An O atom (neighbours Ga at 1.82 Å (which has 4 O), Ga at 1.84 Å (4 O), Ga at 2.01 Å (5 O); 2.35 Å from the defect) at interstitial H (charge -1; as H on metal; nearest metals In at 1.7 Å, Ga at 1.9 Å, Ga at 2.9 Å, In at 3.4 Å and In at 3.5 Å) in amorphous form of InGaZnO4 was studied in HSE06 on r2SCAN geometries (remark: such values missed their lab check; a learned potential made the glass; usually not the lowest form at this charge), where its C_Q(¹⁷O) equals 5.21 MHz and its asymmetry parameter η of the electric field gradient tensor equals 0.63.